Computed values

At the r2SCAN meta-GGA level, the interstitial O$_{2}$ molecule in InGaZnO$_{4}$ (amorphous, low density, 5.53 g/cm³) (charge -2, as a peroxide ion, with O bonded to Ga at 1.92 Å, In at 2.60 Å, and O bonded to Zn at 1.94 Å, Ga at 2.04 Å, In at 2.37 Å) (remark: a learned potential made the glass) shows a bond length d(O-O) of 1.537 Å, a highest local vibrational mode frequency of the defect (harmonic, frozen host) of 816 1/cm and an average Bader charge of those O atoms of -0.72 e.